DFT results

Compound, Symmetry, System, Functional, Remark, Result
SnSiC2, P3m1, "neutral C interstitial, 36-atom cell", DFT-PBE, -, largest displacement of a host atom 0.725 angstrom
orthorhombic AlOF, Pmmn, "2D sheet, 1 layer", PBE0@PBE, -, valence band maximum below the vacuum level 9.6 eV
21R-SiC, -, "C-site B (site 1 of 7), 14.3% B", DFT-PBEsol, doubtful, M_tot per cell 0.119 μB; maximum local spin moment 0.046 μB
orthorhombic yttrium aluminum silicide YAlSi(110) surface, Cmcm, 7.5 Å film, DFT (LDA), -, density of states within about 0.2 eV of the Fermi energy 0.569 states/eV per atom
Ga3P2As, P3m1, "(11-20) surface, 5.9 Å film", vdW-DF-cx, doubtful: it includes the strain energy of another functional's geometry, surface energy σ 0.9 J/m2
hcp Ir, P63/mmc, "neutral Ir interstitial, 36-atom cell, from the pure elements", MEAM (force field), -, formation enthalpy 18.0 eV
orthorhombic Cs2Rb intermetallic, Fmmm, "(010) surface plane, 11.3 Å film", DFT-PBE, doubtful: it includes the strain energy of another functional's geometry, surface energy σ 0.1 J/m2
Y2Mn2O7, Fd-3m, "neutral Y vacancy, 44-atom cell", DFT-PBEsol, -, largest displacement of a host atom 0.249 angstrom
monoclinic AlGa3PBi2Sb, Cm, -, PBEsol+D3, doubtful: it includes the strain energy of another functional's geometry, mixing energy relative to Ga4PBi2Sb and Al4PBi2Sb in the I-42m structure 2.853 meV/atom
rhombohedral ZnSiO3, R32, "Si-site Al, 12.5% Al", DFT-PBEsol, doubtful, M_tot per cell 0.186 μB; maximum local spin moment 0.011 μB
monoclinic CdZnSeTe, Cm, "neutral Zn vacancy defect, under +2.25% of biaxial strain in the (11-20) plane (on the ordered crystal's own axes), 32-atom cell", DFT-PBE, -, average outward breathing displacement of the defect's nearest neighbours -0.093 angstrom; largest displacement of a host atom 0.150 angstrom
orthorhombic cobalt nickel silicide CoNi2Si6(100) surface, Immm, 7.6 Å film, DFT-PBEsol, -, WF 5.0 eV
tetragonal ZrTa2 intermetallic, I4/mmm, -, WC, doubtful: it includes the strain energy of another functional's geometry, formation enthalpy 0.1 eV per atom
hexagonal Na6GeSe, P-6m2, "neutral Na vacancy defect (11-fold site), 24-atom cell", DFT-PBEsol, -, density of states within about 0.4 eV of the Fermi energy 0.249 states/eV per atom
tetragonal hafnium titanium nitride HfTiN2, P4/mmm, "Hf-site Na, 1 in 8", DFT-r2SCAN, -, cell length a 3.109 angstrom; c 4.390 angstrom; average of the 6 shortest interatomic distances from the doping site 2.238 angstrom; volume change per atom -0.272 %
Pd3Cu, I4/mmm, "(100) surface, 5.7 Å film", DFT-PBEsol, -, average nearest-neighbor distance ⟨d_NN⟩ 2.642 angstrom; film thickness measured between the outermost atomic centers 3.797 angstrom; minimum interatomic distance 2.595 angstrom